Calculated properties

an isolated pair of neutral Au and Pb atoms, lowest electronic state found, the interaction energy over the bare nuclei's repulsion by scalar-relativistic r2SCAN (remark: not checked against measurements) => screening function (0.45 Å apart) 0.0404, screening function (0.5 Å apart) 0.0313, screening function (0.6 Å apart) 0.0199, screening function (0.7 Å apart) 0.0132, screening function (0.8 Å apart) 0.00892, screening function (0.9 Å apart) 0.00615
the gas-phase dissociation ReMe4 → ReMe3 + CH3 by CCSD(T)//ωB97X-D3(BJ) (remark: not checked against measurements) => bond dissociation energy at 0 K 2.65 eV
pristine Ru(0001), reaction HfCl4 → HfCl3* + Cl* at a full inhibitor layer of HCOOH (bound by HCOOH → CHO2* + ½ H2; 7.6 per nm²), less one molecule per cell,, 1.57 nm² supercell, gas pressure 10 Pa by transition-state theory on rev-vdW-DF2//r2SCAN+rVV10 (remark: not checked against measurements; a lower path may exist; from a constrained structure, not a true saddle; the inhibitors move aside, over an unknown barrier; the product can fall back, so it assumes a further step that takes 1 s; the top may be a constrained point on the way into the layer; with estimated vibrations) => log10 of the net rate per site in s⁻¹, ignoring competing reactions (150 °C) -14.5, log10 of the net rate per site in s⁻¹, ignoring competing reactions (250 °C) -11.7, log10 of the net rate per site in s⁻¹, ignoring competing reactions (350 °C) -10.6
saddle point for the gas-phase MoOCl3 + SiH4 → MoO(SiH3)Cl2 + HCl silylation reaction, reaction path with 2S+1 = 2 by ωB97X-D3(BJ) => Mo-Cl distance (breaking bond) 2.50 Å, Mo-Cl Mayer bond order (breaking bond) 0.59, H-Si distance (breaking bond) 2.00 Å, H-Si Mayer bond order (breaking bond) 0.17, Mo-Si distance (forming bond) 2.63 Å, Mo-Si Mayer bond order (forming bond) 0.78
gaseous WOBr3, 10 Pa in 100 Pa of N2 by unimolecular rate theory on ωB97M-V//PBE0-D3(BJ) (remark: this method missed its lab check on main-group rates; a ground state's spin is unsure) => log10 of an upper bound on the total one-step unimolecular decomposition rate in s⁻¹ (100 °C) -23.9, log10 of an upper bound on the total one-step unimolecular decomposition rate in s⁻¹ (200 °C) -15.8, log10 of an upper bound on the total one-step unimolecular decomposition rate in s⁻¹ (300 °C) -10.6, log10 of an upper bound on the total one-step unimolecular decomposition rate in s⁻¹ (400 °C) -7.2, temperature at which an upper bound on the total one-step unimolecular decomposition rate reaches 0.01 s⁻¹ 650 °C
α-cristobalite SiO2(101) slab terminated by 4.9 single Si–OH groups per nm² of surface, etch step (*O)GeF3 + H2O(g) → *OH + GeF3(OH)(g) (H2O breaking the last Ge-O back bond; once the site has reacted with 2 HF; Ge in place of the reacting Si atom; the site also has a dative bond to *OH), 1.63 nm² surface cell by RPBE//r2SCAN+rVV10 (remark: not checked against measurements) => adsorption energy before reaction (negative if bound) -0.18 eV, reaction energy (from the separated reactants to the separated products) -0.60 eV, reaction energy (from the separated reactants to the separated products, at the best site found) -0.64 eV, reaction energy (from the separated reactants to the adsorbed products, before desorption) -0.70 eV, desorption energy of the gaseous product 0.10 eV
low-density amorphous InGaZnO4 (5.53 g/cm³), metal with the most spin at an O vacancy (charge +1) by r2SCAN (remark: not checked against measurements; a learned potential made the glass; this method's Ga and In couplings were 30 to 70% too small in two measured radicals; the isotropic part lacks core polarization; such forms are almost never the stable ones; some sites may ionize in a larger cell) => isotropic ¹¹⁵In hyperfine coupling (mean over 13 sites where that is In) 2935 MHz, isotropic ¹¹⁵In hyperfine coupling (lowest of 13 sites where that is In) 1515 MHz, isotropic ¹¹⁵In hyperfine coupling (highest of 13 sites where that is In) 5183 MHz, scatter (1σ) of the isotropic ¹¹⁵In hyperfine coupling (over 13 sites where that is In) 1346 MHz, isotropic ¹¹⁵In hyperfine coupling (mean over the 8 sites where it's bonded to 4 O) 3070 MHz, isotropic ¹¹⁵In hyperfine coupling (mean over the 4 sites where it's bonded to 5 O) 2107 MHz
a-In–Ga–Zn–O with cation ratio In:Ga:Zn = 10:1:1, 11 non-hydroxyl O atoms (those within 4 Å of the defect) at interstitial H (charge -1; as a hydroxyl; nearest metals Ga at 2.4 Å, In at 2.8 Å, In at 3.0 Å, In at 3.1 Å and In at 3.1 Å) by r2SCAN (remark: not checked against measurements; a learned potential made the glass; metals trap two of the electrons, and in HSE06 such forms are almost never as stable as charge +1; includes a lasting rearrangement of the glass; without the cell's charged background, about 0.2 eV higher per unit of positive charge) => mean initial-state O 1s binding-energy shift (relative to the same atoms without the defect) -0.06 eV
Ni-doped antipolar orthorhombic Pbca HfO2 with 3.12% Ni on the cation sites and 1.56% charge-compensating O vacancies on the O sites, zero stress, one Hf31NiO63 special quasirandom structure (SQS) by HSE06 on r2SCAN+rVV10 geometries (remark: not checked against measurements) => theoretical band gap (counting any defect levels) 4.70 eV
amorphous Si3N4 with 4.3×10¹⁴ cm⁻² NH2 and 4.3×10¹⁴ cm⁻² NH, reaction NH2* + MeSH → SMe* + NH3 (MeSH = methanethiol), 1.16 nm² supercell by r2SCAN+rVV10 (remark: not checked against measurements; its edge-sharing tetrahedra may be unusually reactive; one patch of a glass that a learned potential made; the slab has a lower form) => reaction energy (from the separated reactants to the adsorbed products) -0.61 eV, reaction energy (from the separated reactants to the separated products) -0.05 eV, desorption energy of the gaseous product 0.56 eV
bare W(110) surface, C atom (in C8H10O2Ru; bonded to O and Ru, and to 3 W of the surface; C-O 1.31 Å, C-Ru 2.03 Å, C-surface W 2.19 to 2.33 Å) of reacted tricarbonyl(2,3-dimethylbutadiene)ruthenium (split into C8H10O2Ru (on W) and CO (on W)), adsorption density 0.88 nm⁻² by RPBE ΔSCF on r2SCAN+rVV10 geometries (remark: not checked against measurements; other products may be lower) => core-level C 1s binding-energy shift (relative to C bonded to O and Ru in gaseous Ru(dmbd)(CO)3, after adding the adsorbate-free surface's work function) -3.13 eV
the reaction TiCpCl* → TiCl* + (Cp)* on N/Ti-terminated TiN(100) by RPBE//rev-vdW-DF2 => activation barrier from the adsorbed reactant 2.18 eV